wurtzite-stannite AZTS
functional: PBE
remark: doubtful: it includes the strain energy of another functional's geometry
heat of formation: -0.4 eV/atom

RbLiF₂ (C2/c, no. 15), -1% uniaxial deformation along [100]
functional: PET-MAD-S 1.6 (machine-learned potential)
strain energy per atom: 0.292 meV per atom
uniaxial tensile stress (negative in compression): -0.606 GPa